DFT results

Al2 Ga1 In1 N4 in C2/m, monoclinic, under 12 GPa pressure by PBE0 => calculated band gap 4.6 eV